Calculated properties

GGA-PBEsol run on AgIn4 (space group C2/m), on the lattice of CuIn4 finished: average nearest-neighbor distance = 2.915 Å, ⟨d⟩ from the Ag site to its 6 NNs = 2.855 Å
r2SCAN meta-GGA run on gallium monotelluride, nanosheet, using the GaSe cell parameters finished: average nearest-neighbor distance = 2.501 Å, thickness d from the bottommost to the topmost atom = 5.219 Å, ⟨d⟩ from the Te site to its 3 NNs = 2.588 Å
GGA-PBE run on NbOBrI, sheet (remark: doubtful) finished: average nearest-neighbor distance = 2.282 Å, minimum first-shell distance around O = 1.816 Å, d_max from O to its first coordination shell = 2.118 Å
rev-vdW-DF2 run on Ga2NP (space group No. 164), using the Al2NP cell parameters finished: average nearest-neighbor distance = 2.224 Å, ⟨d⟩ from the Ga site to its 3 NNs = 2.128 Å
GGA-PBEsol run on InGaSb2 (space group No. 21), sheared by +1.5% between the [010] and [100] axes finished: average nearest-neighbor distance = 2.875 Å, minimum first-shell distance around Ga = 2.839 Å, d_max from Ga to its first coordination shell = 3.167 Å
r2SCAN meta-GGA run on GaAl2Sb2As (space group Imm2), +1.5% biaxial strain in the (001) plane, other dimensions held finished: average nearest-neighbor distance = 2.561 Å, minimum first-shell distance around Ga = 2.558 Å, d_max from Ga to its first coordination shell = 2.677 Å
GGA-PBE run on GeSiO4 (space group No. 65), +1.5% biaxial strain in (001), no Poisson relaxation finished: average nearest-neighbor distance = 1.845 Å, minimum first-shell distance around O = 1.819 Å, d_max from O to its first coordination shell = 1.994 Å
GGA-PBEsol run on TaNbP2 (space group No. 25), sheared by +1.8% between the [001] and [010] axes finished: average nearest-neighbor distance = 2.499 Å, minimum first-shell distance around P = 2.498 Å, d_max from P to its first coordination shell = 2.546 Å
GGA-PBE run on SnSi7C8 (space group No. 6), +1.5% biaxial strain in (001), no Poisson relaxation finished: average nearest-neighbor distance = 1.917 Å, minimum first-shell distance around Sn = 2.089 Å, d_max from Sn to its first coordination shell = 2.149 Å
GGA-PBEsol run on BaGeP2O8 (space group No. 12), using the BaMoP2O8 cell parameters finished: average nearest-neighbor distance = 1.687 Å, ⟨d⟩ from the Ge site to its 6 NNs = 1.908 Å
GGA-PBEsol run on GaAl3N4 (space group No. 215), sheared by +5.4% between the [001] and [110] axes finished: average nearest-neighbor distance = 1.886 Å, minimum first-shell distance around N = 1.875 Å, d_max from N to its first coordination shell = 1.970 Å
GGA-PBEsol run on Li4CoCuIn2 (space group No. 160), +1.5% biaxial strain in (11-20), no Poisson relaxation finished: average nearest-neighbor distance = 2.653 Å, minimum first-shell distance around In = 2.631 Å, d_max from In to its first coordination shell = 3.180 Å